Computed values

r2SCAN meta-GGA predicts that a neutral O vacancy in BaCu2O2 (I41/amd) (O-rich) has an unrelaxed defect formation energy of 4.83 eV and a variation of the total magnetic moment of 0.0 Bohr magnetons. r2SCAN meta-GGA gives the (111) surface of Th6Mn23-type Zr6Fe23 (Fm-3m) (ending in Fe over 3 Fe) a vacuum work function of 3.8 eV. r2SCAN+U gives a Ba3NiRu2O9(10-11) slab (P63/mmc, No. 194) (top layer BaO, then a half layer of Ni and BaO, from the bulk band edges) an E_vac − E_CBM of 2.5 eV. r2SCAN+rVV10 with HSE06 band edges gives H_i in HfSnS3 (Pnma, No. 62) (at the allowed chemical potentials that minimize its formation energy) an E_form at the VBM (q = +1) of 0.37 eV and an E_form at the VBM (q = -1) of 2.92 eV. PBE0 gives Hf on Si's site next to Hf on Si's site in β-Si3N4 (P63/m) (remark: some electrons of Hf_Si–Hf_Si(-3) may be the host's own) a transition level ε(-2/-3) measured from the VBM of 6.01 eV. r2SCAN meta-GGA predicts that a La2CuSbS5(100) slab (Ima2, No. 46) (top layer a half layer of S, then LaCu and, on the other side, top layer a half layer of S, then LaSbS) has an average surface formation energy of 0.70 J/m2 and an isotropic part of the mean tensile surface stress of 0.0 N/m. r2SCAN meta-GGA gives an Y4RhZn2Al(0001) slab (R-3m, No. 166) (top layer a half layer of Zn, then Y) an average surface formation energy of 1.33 J/m2 and an isotropic part of the mean tensile surface stress of 1.8 N/m. HSE06 hybrid DFT gives N_O in Zn2MoO4(TeO3) (P21, No. 4) (crystallographic site 2a located at 0.5, 0.11, 0.73) a transition level ε(+3/+2) measured from the VBM of 1.18 eV, a transition level ε(+3/+2) measured down from the CBM of 3.62 eV, a transition level ε(0/-1) measured from the VBM of 1.66 eV and a transition level ε(0/-1) measured down from the CBM of 3.14 eV. r2SCAN with HSE06 band edges gives v_Se in YCuSe2 (P2/m, No. 10) (2n site at (0.26, 0.5, 0.17), growth conditions most favorable to the defect) a ΔHf (EF = E_VBM + Eg/2) of 3.38 eV. HSE06 hybrid DFT predicts that a CdSb-type ZnAs(100) slab (top layer As, then Zn, from the bulk band edges) has an E_vac − E_CBM of 4.3 eV. r2SCAN meta-GGA predicts that a PuPd2Si2(101) slab (I4/mmm, No. 139) (top layer a half layer of Pu, then Pd) has a surface energy of 1.6 J/m2. r2SCAN meta-GGA predicts that a SrZn2Sn2(100) slab (P21/m, No. 11) (top layer Zn, then SrZnSn) has a vacuum work function of 3.7 eV. r2SCAN with HSE06 band edges gives v_B in Ba3Si2B6O16 (P-1, No. 2) (Wyckoff position 2i (0.48, 0.09, 0.25)) (remark: further charges may be stable) an E_ZPL (electron capture, initial charge -2) of 4.50 eV, a structural relaxation energy after a defect of charge -2 captures an electron of 1.31 eV, an average phonon energy ⟨ħω⟩ for electron trapping at a defect of charge -2 of 89 meV, a classical activation energy for non-radiative electron capture by a centre of charge -2 of 1.93 eV, a peak emission energy Eem for electron capture at charge -2 (if radiative) of 3.18 eV and a luminescence band width at room temperature for capture of an electron by the defect with charge -2 of 0.83 eV. r2SCAN meta-GGA gives a Sc2RuAl3(10-10) slab (P63/mmc, No. 194) (top layer Sc2Al, then 2 Al) a vacuum work function of 3.5 eV. HSE06 hybrid DFT gives the O_P–S_P complex in InP (remark: shallow levels aren't counted) an upper limit of the stable charge-state range of 2 e. DD-RSH-CAM gives P_Si in CdSiP2 (I-42d, No. 122) (remark: further charges may be stable) a transition level ε(+1/-1) measured from the VBM of 1.84 eV and a transition level ε(+1/-1) measured down from the CBM of 0.20 eV.